First-principles data

Q: What does DFT-PBEsol give for interstitial H at the Σ5 (210)[001] symmetric tilt grain boundary in fcc Cu (one H atom per 0.14 nm² of boundary, pulled along its normal at 0 K with the lateral lattice held, 30-site bicrystal 3.6 Å across at its narrowest with boundaries 12 Å apart, strain counted from the clean bicrystal's length, tension positive)?
A: The normal stress at 0% strain is -2.1 GPa, the normal stress at 3% strain is 3.6 GPa, the normal stress at 6% strain is 8.3 GPa, the normal stress at 9% strain is 12.1 GPa, the normal stress at 12% strain is 15.0 GPa and the normal stress at 15% strain is 17.0 GPa.

Task: estimate the RPBE result for a perfect crystal of hcp Ru (T = 0 K, pulled ⊥ (112̄2), fixed transverse lattice, no shear, minimal cell (no slip possible), σ > 0 in tension).
Answer: normal stress at 0% strain 0.0 GPa, normal stress at 3% strain 14.3 GPa, normal stress at 6% strain 25.0 GPa, normal stress at 9% strain 32.7 GPa, normal stress at 12% strain 37.8 GPa and normal stress at 15% strain 40.9 GPa

Q: What does DFT-r2SCAN give for interstitial C at the Σ5 (310)[001] symmetric tilt grain boundary in bcc Mo (52-site bicrystal, 5.2 Å wide at its narrowest, GBs every 13 Å, one C atom per 0.31 nm² of GB, strained along the GB normal at 0 K with lateral lattice constants fixed, ε = 0 at the pristine bicrystal length, positive = tensile)?
A: The normal stress at 0% strain is -3.3 GPa, the normal stress at 3% strain is 9.4 GPa, the normal stress at 6% strain is 19.6 GPa, the normal stress at 9% strain is 27.4 GPa, the normal stress at 12% strain is 32.7 GPa and the normal stress at 12.75% strain is 33.6 GPa.

Task: estimate the RPBE result for the Σ9 (221)[11̄0] symmetric tilt GB in fcc Al with substitutional Ga (80-site bicrystal, 5.6 Å wide at its narrowest, GBs every 14 Å, one Ga atom per 0.48 nm² of GB, strained along the GB normal at 0 K with lateral lattice constants fixed, ε = 0 at the pristine bicrystal length, positive = tensile).
Answer: normal stress at 18% strain 7.5 GPa and normal stress at 18.75% strain 7.7 GPa